DFT results

crystal & space group & system & functional & electron effective mass m* [m₀] & measured \\
\hline
hexagonal Ga2Te3 & P61, hexagonal & - & PBEsol & 0.21 & Ga2Te3 (α, cubic, F-43m): electron mass 0.39 m_e \\
CaBeAsH & P3m1 & on the lattice of CaBePH & HSEsol & 0.50 & - \\
Cs4Rb4ZnHgBi4 & C2/m & at 1.5 GPa & PBEsol & 0.23 & - \\
monoclinic KTlO & C2/m, monoclinic & -3.6% uniaxial strain parallel to [010] & PBEsol & 0.38 & - \\